DFT results

Crystal & Symmetry & Case & Functional & Remark & Surface energy σ [J/m2] \\
\hline
Sc3Pd2Cu & P4/mmm & (110) surface, 9.2 Å film & r2SCAN+D3(BJ) & - & 1.6 \\
(001)-oriented Rh5In6 surface & No. 71 & film thickness 6.8 Å & r2SCAN+SOC & doubtful: it includes the strain energy of another functional's geometry & 1.1 \\
(010)-oriented ordered In0.8Ga0.2Te surface & No. 71 & film thickness 12.3 Å & HSE06 & doubtful: it includes the strain energy of another functional's geometry & 0.1 \\
Ru2IrCuAl2 & P4/mmm & (101) surface, 8.4 Å film & WC & doubtful: it includes the strain energy of another functional's geometry & 2.6 \\
Ag4Cu & C2/m & (100) surface, 9.4 Å film & LDA & doubtful: it includes the strain energy of another functional's geometry & 1.4 \\
(010)-oriented BaCaSi surface & No. 62 & film thickness 5.0 Å & r2SCAN & - & 0.5 \\
HfPdNi & I4mm & (110) surface, 9.3 Å film & PBEsol & - & 1.8 \\
(110)-oriented TaRhCuGa surface & No. 216 & film thickness 10.8 Å & r2SCAN & - & 2.0 \\
Ta2NbP3 & R32 & (10-10) surface, 4.9 Å film & HSE06 & doubtful: it includes the strain energy of another functional's geometry & 2.6 \\
Fe5Co3Pd2 & P4/mmm & (101) surface, 10.8 Å film & HSE06 & doubtful: it includes the strain energy of another functional's geometry & 2.2 \\
(010)-oriented CrIrNi surface & No. 11 & film thickness 4.2 Å & HSE06 & doubtful: it includes the strain energy of another functional's geometry & 2.5 \\
InGeGaTe3 & P3m1 & (11-20) surface, 4.2 Å film & WC & doubtful: it includes the strain energy of another functional's geometry & 0.2 \\
(010)-oriented KTlO surface & No. 12 & film thickness 5.4 Å & HSE06 & - & 0.3 \\
RhAl8 & I4/mmm & (100) surface, 12.6 Å film & WC & doubtful: it includes the strain energy of another functional's geometry & 1.2 \\
V4AuC2S & P-6m2 & (11-20) surface, 6.0 Å film & r2SCAN+D3(BJ)-ATM & - & 2.5 \\
(100)-oriented LaPt2ZnSi surface & No. 129 & film thickness 6.3 Å & PET-MAD-S 1.6 (machine-learned potential) & - & 1.3 \\
(001)-oriented Bi2Te2Se surface & No. 11 & film thickness 11.9 Å & r2SCAN & - & 0.3 \\
YAg2Al & Fm-3m & (110) surface, 4.8 Å film & r2SCAN+rVV10 & doubtful: it includes the strain energy of another functional's geometry & 1.3 \\
(010)-oriented NbVC surface & No. 12 & film thickness 7.5 Å & HSE06 & doubtful: it includes the strain energy of another functional's geometry & 3.2 \\
(100)-oriented UWC2 surface & No. 62 & film thickness 11.2 Å & PET-OMat-S (machine-learned potential) & - & 2.9 \\
(110)-oriented HfIrCoAl surface & No. 216 & film thickness 8.7 Å & optB86b-vdW & doubtful: it includes the strain energy of another functional's geometry & 2.2 \\
(101)-oriented RbIF surface & No. 139 & film thickness 8.1 Å & LDA & doubtful: it includes the strain energy of another functional's geometry & 0.2 \\
TaMo & C2/m & (100) surface, 4.0 Å film & PBEsol & - & 3.2 \\
(10-10)-oriented Sc3RhIn3Sn2 surface & No. 189 & film thickness 12.7 Å & rev-vdW-DF2 & doubtful: it includes the strain energy of another functional's geometry & 0.8 \\
(110)-oriented MgWRh2 surface & No. 123 & film thickness 10.1 Å & PET-OMat-S (machine-learned potential) & - & 2.0 \\
(100)-oriented B3N2P surface & No. 119 & film thickness 5.5 Å & PBEsol+D3(BJ) & doubtful: it includes the strain energy of another functional's geometry & 1.9 \\
(110)-oriented MgYCu2 surface & No. 225 & film thickness 4.6 Å & PBEsol & - & 1.2 \\
(11-20)-oriented Fe2Co3Pd3 surface & No. 156 & film thickness 5.3 Å & SevenNet-0 (machine-learned potential) & - & 1.6 \\
(001)-oriented Ag6Al surface & No. 12 & film thickness 18.8 Å & mBEEF & doubtful: it includes the strain energy of another functional's geometry & 0.8 \\
Ti4PtZn & P4/mmm & (101) surface, 8.9 Å film & SevenNet-l3i5 (machine-learned potential) & - & 1.6 \\
(010)-oriented ordered In0.6Ga0.4P surface & No. 44 & film thickness 10.1 Å & WC & doubtful: it includes the strain energy of another functional's geometry & 0.7 \\
(100)-oriented CeNi2As2 surface & No. 129 & film thickness 6.3 Å & optPBE-vdW & doubtful: it includes the strain energy of another functional's geometry & 1.1 \\